{"formula": "CoSi2", "sg": "No. 225", "case": "CaF2 prototype, biaxial strain εxx = εyy > 0 with σzz = 0, z normal to (111)", "xc": "r²SCAN", "stiffness of the softest long-wavelength acoustic mode at 4% biaxial strain [GPa]": 26.3}
{"formula": "TaN", "sg": "No. 187", "case": "WC-type phase, compressed in the [10-10] direction under uniaxial stress conditions", "xc": "r²SCAN", "minimum Christoffel stiffness over all directions and polarizations (16% strain in compression) [GPa]": 45.2}
{"formula": "RuAl", "sg": "No. 221", "case": "shear plane (110), shear direction [001], remaining stresses zero", "xc": "r²SCAN", "remark": "run without spin, though a magnetic state lies lower at the highest stress; past the first instability in r2SCAN", "ρv² of the slowest elastic wave under 21% shear strain [GPa]": 14.8}
{"formula": "WSi2", "sg": "I4/mmm", "case": "C11b structure, in shear on (110) along [1-11], other stresses relaxed", "xc": "r²SCAN", "ρv² of the slowest elastic wave under 21% shear strain [GPa]": 37.3}